Computed values

When BaCl₆NiZn in P312, trigonal is calculated with DFT (r2SCAN), the max. atomic spin moment ms is 1.624 μB.

When Cl₆NiPt in R-3, rhombohedral is calculated with hybrid DFT (HSE06), the max. atomic spin moment ms is 1.694 μB.

When MgVI4 in R-3m is calculated with rVV10, the max. atomic spin moment ms is 2.782 μB.

When Ba₂CuNiO₄ in C2/m, monoclinic is calculated with hybrid DFT (HSE06), the max. atomic spin moment ms is 0.652 μB.